{"compound": "As substituting for Si at the coincidence interface of B20 CoSi(001) with two sheets of graphene", "system": "one solute atom per 0.77 nm², matched at 4:15 surface cells, rotated by 15°, graphene strained by 0.8% and -3%", "method": "r2SCAN+rVV10", "remark": "not checked against measurements; an idealized interface, with no sites tried inside the graphene; r2SCAN probably overstates its magnetism; may not be fully relaxed; the host has moments that may be an artifact; the interface was relaxed in a higher electronic state", "min E_seg vs. substitutional solute in bulk CoSi (E_seg < 0: segregation favored) [eV]": -1.59}
{"compound": "ferroelectric Pca2_1 Hf₀.₅Zr₀.₅O₂(001) film sandwiched between Ti-terminated TiN(111) electrodes under short-circuit conditions", "system": "8 cation planes thick, ordered alloy, rock-salt TiN strained to fit the film, abrupt single-domain model, polarization counted from cubic fluorite, with 1/2 O added for each outermost cation at its top interface, polarized away from the top interface", "method": "TASK on r2SCAN+rVV10 geometries", "remark": "not checked against measurements; the film became distorted at an interface", "out-of-plane electric field in the film (negative when opposite to the polarization) [MV/cm]": -2.3}
{"compound": "amorphous mixed oxide of indium, gallium and zinc in the atomic proportions 1:4:1", "system": "Ga atom (bonded to 4 O; to 6 O without the defect; 3.99 Å from the defect) at interstitial H (charge -1; as a hydroxyl; nearest metals Ga at 2.5 Å, In at 2.7 Å, In at 2.8 Å, In at 3.2 Å and Ga at 3.2 Å)", "method": "LAK on r2SCAN geometries", "remark": "such values missed their lab check; a learned potential made the glass; metals trap two of the electrons, and in HSE06 such forms are almost never as stable as charge +1", "gallium-71 quadrupolar coupling C_Q [MHz]": 25.3}
{"compound": "α-alumina", "system": "molybdenum interstitial (Moᵢ), net spin 2 μB at charge +2 and 1 μB at charge +1", "method": "HISS", "remark": "this method missed its lab check", "transition level ε(2+/+) measured from the VBM [eV]": 5.85, "transition level ε(2+/+) measured down from the CBM [eV]": 3.60}
{"compound": "ligand-exchange reaction (cod)Ru(CH₂CHCH₂)₂ + BH₃ → (cod)RuH(CH₂CHCH₂) + BH₂CH₂CHCH₂ in the gas phase", "system": "cod: 1,5-cyclooctadiene", "method": "ωB97X-D3(BJ)", "Ru-H distance (new bond, first product) [angstrom]": 1.53, "Mayer's bond order for the new ruthenium-hydrogen bond in the first-listed product": 0.92, "net atomic charge of Ru in the first product by Hirshfeld partitioning [e]": 0.35, "interatomic distance R(B-C) of the newly created bond in the second product [angstrom]": 1.57, "MBO of the newly formed B–C bond in product 2": 1.07, "charge on the boron centre in the second product by Hirshfeld partitioning [e]": 0.10}
{"compound": "amorphous InGaZnO₄ cooled from the melt at 270 K/ps", "system": "O atom (neighbours Ga at 1.82 Å (which has 4 O), Ga at 1.86 Å (4 O), Zn at 1.98 Å (5 O); 3.28 Å from the defect) at an O vacancy (charge 0; the missing O was bonded to 2 In and 2 Zn; nearest metals In at 1.4 Å, Zn at 2.0 Å, Zn at 2.0 Å, Zn at 3.3 Å and Ga at 3.3 Å)", "method": "r2SCAN with a full core hole", "remark": "such values missed their lab check; a learned potential made the glass; the structure isn't a minimum in HSE06; includes a lasting rearrangement of the glass", "O K-edge absorption onset shift relative to the same atom without the defect [eV]": 0.20, "change in oxygen K-edge X-ray absorption centroid energy from that of the same atom without the defect [eV]": 0.26}
{"compound": "bixbyite In2O3", "space_group": "Ia-3", "system": "Br on O's site, charge +2, spin 1/2, about C1 symmetry, nucleus: Br with 1 O at 2.36 Å and 4 In at 2.48 to 2.97 Å, part of the defect, 2.36 Å from the atom with the most spin", "method": "r2SCAN on HSE06 geometries", "⁷⁹Br nuclear quadrupole coupling constant (NQCC), eQV_zz/h [MHz]": 175, "spin-up minus spin-down electron count in the atom's Voronoi cell [electrons]": 0.215}
{"compound": "oxygen-vacancy–hydrogen complex near the interface of an amorphous HfO₂ film on amorphous Al₂O₃", "system": "0.9 Å into the amorphous Al2O3 from interface 1", "method": "HISS", "remark": "one site in one model; a lower structure may be missing; not checked against measurements", "binding energy of H relative to a free H atom (positive if bound), Fermi level at midgap of amorphous HfO₂ [eV]": 2.56}
{"compound": "O vacancy near the o-HfO₂(100)/a-SiO₂ interface", "system": "0.6 Å into the amorphous SiO2 from interface 1, at a site bonded to 1 Hf + 1 Si", "method": "HISS", "remark": "one site in one model; the carrier is trapped on other atoms nearby; not converged with the cell's size; the same calculation in HSE06 missed its lab check", "thermodynamic transition level (0/-2) with respect to the valence band maximum of orthorhombic HfO₂ [eV]": 6.17}
{"compound": "hydroxylated α-cristobalite SiO₂(101) (single silanols, 4.9 OH/nm²)", "system": "N atom (in C7H10HfN; bonded to 2 C and Hf; accepting an H bond from O) of the adsorbed product of the step O-Hf(C5H5)(NMe2)2* → O-Hf(C5H5)(NMeCH2)* + HNMe2 (earlier: HfCp(NMe2)3 binds at O-H and loses NMe2 as HNMe2), coverage 0.61 per nm²", "method": "PBEsol ΔSCF on r2SCAN+rVV10 geometries", "remark": "not checked against measurements; the product may have lower forms", "N 1s core-level shift (CLS) vs. N bonded to 2 C and Hf in gas-phase CpHf(NMe2)3, averaged over 3 such atoms [eV]": -0.13}
{"compound": "initially unpassivated, dimerized silicon (100) in the buckled p(2×2) structure, after adsorbing 1.7 sulfur atoms per nm²", "system": "removal of one surface atom as SiS(g), 1.18 nm² cell", "method": "r2SCAN+rVV10", "remark": "not checked against measurements; an upper bound", "removal energy at the easiest site found, with any ligands taken from the surface [eV]": 4.72}
{"compound": "Cl* on Si-terminated NbSi₂(10-12) pre-covered with 5.2 Cl nm⁻²", "system": "1.53 nm² cell", "method": "rev-vdW-DF2", "shortest adsorbate-to-substrate Cl–Si bond distance [angstrom]": 2.11}